1. cubic TaC, +0.8% uniaxial strain along [110]: MACE-MPA-0 (machine-learned potential) strain energy 1.113 meV per atom, σ (uniaxial, tension positive) 3.988 GPa
2. trigonal In3Au2Pt6Pd [P3m1]: r²SCAN (remark: doubtful: it includes the strain energy of another functional's geometry) heat of formation -0.26 eV atom⁻¹
3. monoclinic Ta2Se3 [P21/m], +1% uniaxial strain along [100]: r²SCAN calculated energy band gap 0.00 eV
4. rhombohedral Hg3Cd2Te5 [R3m]: Stillinger-Weber (force field) K_0 42 GPa
5. orthorhombic Au6LuY [Pmm2]: r2SCAN+SOC near-Fermi-level density of states (DOS, window half-width ≈ 0.2 eV) 0.328 states/eV per atom
6. monoclinic ZrHfSi2O8 [Pm]: r²SCAN volumetric mass density 5.876 g/cm³, average nearest-neighbor distance 1.733 Å, cell parameter a 5.357 Å, unit-cell edge length b 3.582 Å, c-axis lattice parameter 6.826 Å, β angle of the conventional unit cell 101.7 degrees
7. tetragonal ZnHg2STe2 [I-4m2]: optPBE-vdW K_0 40 GPa
8. K4WO5 [I4], +1% biaxial strain in the (110) plane: HSE06 c-axis lattice parameter 5.633 Å, volumetric mass density 3.826 g/cm³, average nearest-neighbor distance 2.159 Å, minimum first-shell coordination distance d_min of W 1.793 Å, maximum distance from W to its first-shell neighbors 1.905 Å, strain perpendicular to the (110) plane -1.108 %
9. Ba5AgZn4 [P4/mmm]: r²SCAN heat of formation -0.17 eV atom⁻¹
10. orthorhombic SnH3BrClF [Pnma]: r2SCAN+D3(BJ) directionally averaged hole effective mass (harmonic mean) 3.076 m_0
11. Hf2ZrVO8 [P-42m]: PET-OMat-S (machine-learned potential) (remark: without LO-TO splitting) ω_max(Γ) 680 cm⁻¹
12. orthorhombic RhSr2CdO5 [Immm]: r²SCAN cell volume per atom 14.2 Å^3/atom